First-principles data

According to r2SCAN+rVV10, C20H20O6 (space group P-1) has a hole mass (at 15° from [1−11]) of 6.7 m_e, a hole mass (at 13° from a) of 7.6 m_e and a hole mass (at 21° from the normal to the ac plane) of 36 m_e.

According to r2SCAN+U, CsMnPO3F3 (space group P2_1) has a hole mass (along a) of 4.3 m_e, a hole mass (along b) of 26 m_e and a hole mass (normal to the ab plane) of 37 m_e.

At the DFT-r2SCAN level, Hg(HF2)2 (space group Fddd) shows a hole mass (along b) of 5.6 m_e, a hole mass (along a) of 9.7 m_e and a hole mass (along c) of 12 m_e.

At the r2SCAN+rVV10 level, C6H15NO2 (space group P-1) shows a hole mass (at 3° from a) of 2.4 m_e and a hole mass (at 2° from [011]) of 29 m_e.

At the DFT-r2SCAN level, La3GaCrS7 (space group P6_3) shows a hole mass (in the ab plane) of 36 m_e and a hole mass (along c) of 3.1 m_e.

At the DFT-r2SCAN level, Ra2B2O5 (space group P-1) shows a hole mass (at 20° from the normal to the ab plane) of 2.0 m_e, a hole mass (at 24° from b) of 3.9 m_e and a hole mass (at 16° from a) of 8.6 m_e.

At the DFT-r2SCAN level, Cs2RbPO4 (space group Imm2) shows a hole mass (along b) of 4.1 m_e, a hole mass (along c) of 16 m_e and a hole mass (along a) of 22 m_e.

According to DFT-r2SCAN, RbPbBiO3 (space group P2_1/m) has a hole mass (at 2° from a) of 0.97 m_e, a hole mass (along b) of 6.5 m_e and a hole mass (at 2° from the normal to the ab plane) of 7.5 m_e.